Simulation summary

orthorhombic TiSi2 (Cmcm), free-standing (010) nanofilm (thickness 4.28 nm), atomic layers: 31, termination: Si on Ti (both surfaces), as-cut outer layer spacing: 1.99 Å
functional: r2SCAN meta-GGA
density of states at the Fermi level: 0.311 states/(eV atom)

cubic Cu (Fm-3m), random distribution of F on the Cu sublattice, N_defects/N_sites = 12.0/100
functional: r2SCAN on PBEsol geometries
remark: the lattice partly rebuilt itself on relaxing
density of states at the Fermi level: 0.24 states/(eV atom)